Calculations on gaseous SiMe(OH)3 (name: trihydroxy(methyl)silane) with ωB97X-D3(BJ) yield a d(Si–C) of 1.849 Å, a shortest centre–ligand Si–O bond distance of 1.642 Å, a longest Si–O distance from the central atom to a ligand of 1.652 Å, a smallest carbon–silicon–oxygen angle of 106 °, a max. bond angle C-Si-O of 113 ° and an O-Si-O bond angle (min.) of 104 °. Calculations on a pair of substitutional silicon (replacing copper) and interstitial carbon atoms in Cu (No. 225) (108 atoms in the defect-free supercell) with DFT (r2SCAN) yield a Si–C distance in the lowest-energy configuration found of 1.84 Å.